Pt4Co5 (space group I4/mmm) / MACE-MPA-0 (machine-learned potential) / atomic volume: 13.3 A^3/atom
barium aluminum sulfide (space group P4/nbm) / SevenNet-l3i5+D3(BJ) (machine-learned potential) / atomic volume: 25.1 A^3/atom
Pd6Pt2Zn3Cd (space group I4mm) / PET-OMat-S (machine-learned potential) / atomic volume: 15.3 A^3/atom
Mo5Ti2Ta2 (space group Fmm2) / EAM (force field) / atomic volume: 16.4 A^3/atom
NbMo8 (space group I4/mmm) / r2SCAN+D3(BJ) / atomic volume: 15.7 A^3/atom
Co3MoTi4 (space group P4/mmm) / GGA-PBEsol / atomic volume: 13.3 A^3/atom
YRu2CP (space group Cmcm) / GGA-PBEsol / atomic volume: 14.3 A^3/atom
AlCo2W (space group P4/mmm) / MACE-MPA-0 (machine-learned potential) / atomic volume: 12.3 A^3/atom